Compound  Space group  System  Functional  Remark  Result
ZnAcSi  I4_1md, No. 109  -  DFT-r2SCAN  -  E_f -0.63 eV/atom
CuAl2Te3Cl  Cm  -  HSE06+D3  -  volume per atom 28.1 Å³ per atom
Tl2PtSe4  I4/m  -  DFT-HSE06  -  computed bandgap energy 0.45 eV
Rh3La2BaSi3  Pmmn, No. 59  -  r²SCAN+rVV10  -  magnetic moment per atom 0.00 μ_B/atom
mixed Br/I-terminated 3C-SiC(111) (Si face, Br:I = 2:1, ε = +3%)  -  -  DFT-PBEsol  -  grafting energy E_graft 0.182 eV per site
IrCsSi  P4/nmm, No. 129  (001) surface  DFT-PBE  -  γ_surf 0.04 J/m²
ZnBe3Po2Te2  Pm, No. 6  (100) surface  band alignment in G0W0 (on r²SCAN's bands)  -  G₀W₀ ionisation potential (IP) 5.55 eV; G0W0 electron affinity of the most stable surface 3.07 eV
Pb3ZnGe5O14  P321  -  DFT-PBEsol  -  E_f -1.56 eV/atom
LiVO3·H2O  P21  -  DFT-r2SCAN  -  volume per atom 9.7 Å³ per atom
Y3H5Se  P4/nmm  -  r²SCAN+rVV10  -  magnetic moment per atom 0.00 μ_B/atom
WC-type molybdenum monophosphide  -  (30-31) surface  DFT-r2SCAN  -  γ_surf 2.29 J/m²
TaAg3Te4  P-43m, No. 215  -  r²SCAN+rVV10  -  magnetic moment per atom 0.00 μ_B/atom
WTi3C4  Pm-3m, No. 221  (100) surface  PET-MAD (on structures that it relaxed, not DFT)  -  H2 dissociation barrier starting from the gas-phase molecule, with energies and relaxed structures from a machine-learned interatomic potential 0.67 eV
CdCs2O2  I4/mmm, No. 139  -  r²SCAN+rVV10  -  magnetic moment per atom 0.00 μ_B/atom
IrHf2  I4/mcm, No. 140  -  DFT-r2SCAN  -  volume per atom 19.8 Å³ per atom
ThCr2Si2-type Ir2YSi2  -  (001) surface  RPBE  -  E_ads(N) from RPBE -1.15 eV
AlGa4Cu3  R-3m, No. 166  -  DFT-r2SCAN  -  E_f -0.11 eV/atom
SnGa2O4Cl2  C2/m, No. 12  -  r²SCAN+rVV10, averaged at 300 K  -  average hole effective mass 7.72 m_e
PtBa  Pm-3m, No. 221  (210) surface  r²SCAN+rVV10  perhaps lowered by a distortion  γ_surf 0.84 J/m²
W-4Re (ε_glide = −1%, ε_normal = +0.5%)  -  -  VASP (PBE) with frozen cores  counted from the easy core  energy of the hard dislocation core 146 meV per b
ZnBeSe2  Pna21  Li on Be's site  r²SCAN+rVV10, against HSE06's band edges  -  position of the defect's donor level below E_CBM 3.70 eV
Bi2Ba4Te  I-42d, No. 122  hydrogen at an interstitial site  the study of a defect (r²SCAN+rVV10, against HSE06's band edges)  -  defect formation energy at mid-gap under the most favorable growth conditions 0.78 eV
indium(II) telluride-II  -  -  DFT-PBE  -  magnetic moment per atom 0.00 μ_B/atom
Be2Au  Fd-3m, No. 227  -  DFT-PBE  -  density 10.71 g/cc; ΔE vs. competing phases 11 meV atom⁻¹; atomization energy per atom 3.62 eV/atom; D(EF) 0.13 per eV per atom
LuScAl2O6  Pmn21  -  DFT-r2SCAN  -  magnetic moment per atom 0.00 μ_B/atom
YbCs2I2Br2  I4/mmm, No. 139  -  r²SCAN+rVV10  -  volume per atom 46.6 Å³ per atom
GaCuLa2Si  Cmcm, No. 63  -  DFT-r2SCAN  -  magnetic moment per atom 0.00 μ_B/atom
ZrLi2Te3  C2/m, No. 12  -  BEEF-vdW  -  magnetic moment per atom 0.00 μ_B/atom
WS2 grown at 900 °C (anion share 0.6) with Ta at a doping level of 10^20.67 cm⁻³  -  -  VASP (PBEsol)  -  common logarithm of the number of holes per cubic centimeter 20.67; thermodynamic supersaturation -0.149 eV
Au2Ba  P6/mmm, No. 191  (10-12) surface  DFT-PBE  -  γ_surf 0.54 J/m²
AgPtH  P6_3mc, No. 186  -  DFT-r2SCAN  -  magnetic moment per atom 0.00 μ_B/atom
Zr3NaP4  R-3m, No. 166  (0001) surface  DFT-r2SCAN  -  γ_surf 0.65 J/m²